CuOsF₆ (R3̄) was studied in DFT-r2SCAN, where its site moments (Cu) equals 0.45 μB, its site moments (Os) equals 1.22 μB and its site moments (F) equals 0.10 μB.